Calculated properties

freestanding rutile-type SnO2 (P42/mnm) nanosheet with (110) faces and a thickness of 6 cation layers, unpassivated slab, 2×1 in-plane supercell, 1 Zn in place of Sn and 1 missing O per 43 Å², dopants in the second cation plane by LDA on r2SCAN+rVV10 geometries (remark: the same calculation in r2SCAN+rVV10 missed its lab check) → E_seg relative to the middle of the film (negative means favorable) -0.082 eV per Zn